DFT results

Calculations on ScTiTaO6 (space group P42nm) with HSE06 yield a calculated band gap of 3.9 eV. Calculations on Ag2TiCl6 (space group P-31m) with r2SCAN+rVV10 yield an atomic volume of 22 Å3/atom. With a calculation of effective masses (r2SCAN on HSE06's structure, without spin-orbit coupling), we obtain for BeZn<sub>2</sub>O<sub>3</sub> (space group Cmc2<sub>1</sub>) a smallest principal effective mass of holes of 1.25 m₀, a largest principal effective mass of holes of 3.48 m₀, an energy separation between the highest and second-highest valence bands at the VBM k-point of 0.03 eV, a closest approach in energy of the next band to the lowest conduction band in the vicinity of the CBM of 4.01 eV and a minimum energy spacing between the highest and second-highest valence bands near the band edge of 0.00 eV. With PBEsol, we obtain for inverse perovskite Nd3PbN a fully quasi-harmonic average linear thermal expansivity at 300 K using the PBEsol functional of 9.7 ppm/K and a PBEsol share of the thermal expansion from γ > 0 modes offset by γ < 0 modes at 300 K of 0.0 %. Calculations on LaPt (space group Cmcm) with r2SCAN yield an α²F-weighted log-average phonon energy from r2SCAN of 8.4 meV, a r2SCAN London penetration depth λ<sub>L</sub> in the clean limit of 45 nm, a clean-limit coherence length (r2SCAN) of 1666 nm and an electron–phonon coupling constant times mean square phonon energy in r2SCAN of 45 meV². Calculations on Ni2H (space group R-3m) with r2SCAN (remark: the magnetic order is undecided) yield a maximum on-site magnetic moment of 0.82 Bohr magnetons, a net magnetization of 0.17 T, a spin polarization ratio at the Fermi energy (absolute value) of 32 % and a ferromagnetic stabilization energy relative to the lowest competing magnetic order of -9 meV per magnetic atom. With r2SCAN, we obtain for alpha-ThSi2-type lanthanum disilicide a calculated band gap of 0.0 eV. In the lab, it shows a band gap of 0 eV (tetragonal, a metal, no gap). Calculations on SrCsAs (space group Pnma) with r2SCAN yield an electron band mass of 0.51 m₀. Calculations on CuLiSb<sub>2</sub>S<sub>4</sub> (space group Pmn2<sub>1</sub>) with r2SCAN+rVV10 yield a ρ<sub>calc</sub> of 4.34 g/cm^3 and a cohesive energy per atom of 3.51 eV/atom. With r2SCAN+rVV10, we obtain for Ni<sub>2</sub>LaGeP (space group I4mm) a formation energy of -0.9 eV/atom. Calculations on MgCuBeP2 (space group P3m1) with a learned potential, on a structure that the potential relaxed and DFT didn't yield an equilibrium volume V<sub>0</sub> from ML force field relaxation only (no DFT relaxation) of 14.92 Å3/atom, a formation energy from a machine-learning potential on its own relaxed structure without DFT relaxation of -0.362 eV/atom and a machine-learned force field energy above the hull of competing phases (MLFF-optimised geometry, not optimised by DFT) of 129 meV atom⁻¹. With r2SCAN+D4, we obtain for BiPSe2S2 (space group P-1) a static relative permittivity of 22. Calculations on AlLi<sub>2</sub> (space group Cmcm) with r2SCAN, from the optical spectrum yield a plasma frequency of the conduction electrons of 4.91 eV. With isotropic Eliashberg theory in PBEsol, we obtain for TaV2Os (space group F-43m) a superconducting critical temperature T<sub>c</sub> from the isotropic Eliashberg equations of 0.0 K. With perturbation theory (r2SCAN), we obtain for sodium thioantimonite (Na<sub>3</sub>SbS<sub>3</sub>) (space group P2<sub>1</sub>3) an electronic dielectric constant supplied to AMSET of 4.6. With r2SCAN, we obtain for zirconium monophosphide (ZrP) (space group R3m) a r2SCAN electron-phonon resistivity at 300 K in the lowest-resistivity direction of 30.60 micro-ohm cm, a resistivity ratio of the least conductive to the most conductive direction at the r2SCAN level of 2.55, a phonon contribution to the resistivity at 77 K (Ziman formula, r2SCAN meta-GGA) of 4.35 micro-ohm cm, a r2SCAN relative temperature coefficient of the electron-phonon resistivity, d(ln ρ)/dT, at 300 K of 0.39 % per K, a Drude relaxation time at 300 K (r2SCAN) of 32.8 fs and a plasma energy ħω_p (r2SCAN) of 1.97 eV. Calculations on RhMg<sub>2</sub>H<sub>2</sub> (space group I4/mmm) with r2SCAN yield a formation energy of -0.1 eV/atom. Calculations on Pb3CdO4 (space group P63/m) with r2SCAN yield a formation energy of -1.2 eV/atom. Calculations on potassium tungstate (K<sub>2</sub>WO<sub>4</sub>) (space group C2/m) with r2SCAN+rVV10 yield a net spin moment of 0.0 μB/atom. Calculations on OsAsP (space group Pmn2<sub>1</sub>) with vdW-DF3-opt2 yield a net spin moment of 0.0 μB/atom. With r2SCAN, we obtain for Na2Si2O5 (space group Pna21) a formation energy of -2.7 eV/atom. As measured, Na2Si2O5 (phase not stated) has a formation enthalpy of -2.8445 eV/atom (298.15 K, solution calorimetry). With r2SCAN, we obtain for copper(II) fluoride (CuF<sub>2</sub>) (space group P2<sub>1</sub>/c) an atomic volume of 12 Å3/atom. With vdW-DF3-opt2, we obtain for Ca2Br3F (space group Pnma) a ρ<sub>calc</sub> of 3.62 g/cm^3. With r2SCAN+rVV10, we obtain for GaNiTiLi (space group F-43m) a formation energy of -0.5 eV/atom.